{"compound": "gaseous [Mg(NMe2)2]2", "method": "PBE0-D3(BJ)", "shortest Mg–N bond distance between the central atom and a ligand [Å]": 1.905, "r_max(Mg–N), central atom to ligand [Å]": 2.073, "IAO net atomic charge on the central magnesium atom [e]": 1.58, "Bader charge of the central Mg atom [e]": 1.69, "separation of the two central atoms [Å]": 2.863}
{"compound": "interstitial O in non-crystalline In-Zn oxide of metal ratio In:Zn = 5:1", "system": "at a site where it rests at charge 0 as a peroxide ion, with O bonded to In at 2.19 Å, In at 2.20 Å, In at 2.64 Å, and O bonded to In at 2.13 Å, In at 2.29 Å, Fermi level at the conduction band minimum, against ½O2", "method": "DFT-r2SCAN", "remark": "a learned potential made the glass; not checked against measurements, and a related check on crystals missed; a single hole may be bound too weakly; one site in one model", "formation energy of the defect in the -1 charge state [eV]": 0.56}
{"compound": "amorphous InGaZnO4 with a low mass density of 5.53 g cm⁻³", "system": "O atom (neighbours Ga at 1.78 Å (which has 4 O), In at 1.98 Å (4 O); 3.89 Å from the defect) at an O vacancy (charge +2; the missing O was bonded to 3 In and 1 Zn; nearest metals In at 2.2 Å, In at 2.4 Å, In at 2.8 Å, In at 3.3 Å and Zn at 3.5 Å)", "method": "DFT-r2SCAN", "remark": "such values missed their lab check; a learned potential made the glass; includes a lasting rearrangement of the glass", "¹⁷O quadrupolar coupling constant C_Q [MHz]": -5.66, "quadrupolar asymmetry parameter η_Q": 0.76}
{"compound": "Pt2 cluster adsorbed on the bare WC(0001) surface with W termination", "system": "most stable structure that is 3D or stands on the surface", "method": "r²SCAN+rVV10", "shortest Pt-Pt distance in the cluster [Å]": 2.40, "minimum distance to surface W atoms [Å]": 2.55, "Σq_Bader over the cluster atoms [e]": -0.93, "sum of the Hirshfeld spin moments of the cluster atoms [Bohr magnetons]": 1.0, "cluster–support adhesion energy, E_adh (gas-phase cluster fixed in the adsorbed geometry as reference, positive for binding) [eV]": 5.67}
{"compound": "isolated system of one neutral hydrogen atom and one neutral boron atom", "system": "lowest electronic state found, classical scattering, repulsive part of the potential, vs. center-of-mass energy", "method": "scalar-relativistic ωB97M-V", "remark": "not checked against measurements", "diffusion cross section at 100 eV [Å²]": 0.350, "diffusion cross section at 300 eV [Å²]": 0.108, "diffusion cross section at 1000 eV [Å²]": 0.0222}
{"compound": "gas-phase reaction Al(CH3CH(CH2)CH3)Cl2 → Al(CH3)Cl2 + CH3CHCH2", "method": "RPBE//PBE0-D3(BJ)", "remark": "the same calculation in ωB97M-V missed its lab check on main-group barriers", "enthalpy barrier at 298 K for one step [kJ/mol]": 136.3}
{"compound": "H-doped perovskite SrTiO3 (2 interstitial H, 1 Sr-site vacancy in 8 formula units)", "system": "Pm-symmetry configuration, lowest in energy of those found, stress σ = 0, pseudocubic directions with c ≥ b ≥ a", "method": "DFT-PBEsol", "remark": "the same calculation in PBEsol on the r2SCAN+rVV10 structure missed its lab check", "high-frequency dielectric constant along a": 5.91, "high-frequency dielectric constant along b": 5.57, "c-axis electronic dielectric constant": 5.66}
{"compound": "gaseous LaF3", "system": "name: lanthanum trifluoride", "method": "CCSD(T)//ωB97X-D3(BJ)", "vertical ionization energy [eV]": 12.98, "adiabatic ionization energy (AIE) [eV]": 11.95}
{"compound": "Rh(acac)(CO)2 adsorbed on Rh(111) precovered with 5.1 O per nm²", "system": "1.57 nm² cell, acac: acetylacetonate", "method": "optB88-vdW//rev-vdW-DF2", "remark": "the same calculation in rev-vdW-DF2 missed its lab check on clean surfaces", "binding energy to the surface (negative if bound) [eV]": -2.63, "change in E_ads with respect to the pristine surface (positive = less strongly bound) [eV]": 0.64}
{"compound": "heavily doped InGaZnO4 (R3m) in which 1.4×10²¹ germanium atoms per cm³ replace 11.1% of the gallium atoms", "system": "crystalline, separate Ga and Zn layers, periodic dopants (q = 0), undoped r2SCAN cell, w/o SOC", "method": "HSE06 on r²SCAN geometries", "remark": "not checked against measurements", "Ω_cell × rms electron–dopant matrix element M_kk′ for k and k′ 0.73 Å⁻¹ apart at 1.51 eV from the band edge [eV Å³]": 59}
{"compound": "acetylacetonate detachment step Al(C5H7O2)Cl* → AlCl* + C5H7O2* on Al3Sc(111) (Al/Sc-terminated)", "system": "acac: acetylacetonate", "method": "rev-vdW-DF2", "remark": "DFT didn't follow the whole path", "Al-O separation at the saddle point for the dissociating bond [Å]": 1.85, "imaginary frequency of the transition state (magnitude, rigid slab) [cm-1]": 112, "net Bader charge on the adsorbate in the activated complex [e]": -2.14, "zero-point energy correction to the forward activation energy [eV]": -0.08}
{"compound": "zinc-blende CdTe", "space_group": "F-43m", "system": "Au on Cd's site", "method": "r²SCAN+rVV10", "Bader charge of the Au atom in charge state -1 [e]": -0.24}
{"compound": "Si(111), with one H on each top Si atom", "system": "etch step (*Si)3SiF + HF(g) + NH3(g) → (*Si)2SiF2 + *SiH + NH3(g) (HF breaking the Si-Si back bond, with NH3 as the proton's relay), 1.15 nm² cell", "method": "r²SCAN+rVV10", "zero-point correction to the co-adsorption energy of both molecules before reaction [eV]": 0.16, "ΔZPE of reaction (separated reactants → separated products) [eV]": 0.03}
{"compound": "amorphous In-Zn oxide (In:Zn = 2:1)", "system": "O atom (bonded to 3 In and 1 Zn; 3.57 Å from the defect) at interstitial H (charge +1; as a hydroxyl; nearest metals In at 2.6 Å, Zn at 2.6 Å, In at 2.7 Å, In at 3.1 Å and In at 3.2 Å)", "method": "HSE06 on r²SCAN geometries", "remark": "such values missed their lab check; a learned potential made the glass; includes a lasting rearrangement of the glass", "¹⁷O quadrupolar coupling constant C_Q [MHz]": 2.79}
{"compound": "a free-standing (010) film of 8 cation layers cut from antipolar orthorhombic (Pbca) HfO2", "system": "indexed on a 10.0 × 5.2 × 5.0 Å cell, bare", "method": "r²SCAN+rVV10", "remark": "not checked against measurements", "⟨M–O⟩ bond length of 2-coordinated surface O atoms [Å]": 1.95, "average Bader charge of 2-fold coordinated surface O [e]": -1.21, "⟨M–O⟩ bond length of 3-coordinated surface O atoms [Å]": 2.08, "average Bader charge of 3-fold coordinated surface O [e]": -1.32, "⟨M–O⟩ bond length of 4-coordinated surface O atoms [Å]": 2.25, "average Bader charge of 4-fold coordinated surface O [e]": -1.37}
{"compound": "an adlayer of CH3 on Si-terminated ZrSi2(021) (axes c < a < b)", "system": "0.92 nm² cell", "method": "RPBE//rev-vdW-DF2", "remark": "not checked against measurements; the surface itself rearranges; at best metastable in rev-vdW-DF2; may be far too high, as forms that rebuild the surface were set aside", "average E_ads at 12.0 adsorbates/nm², negative for exothermic adsorption [eV]": -1.10}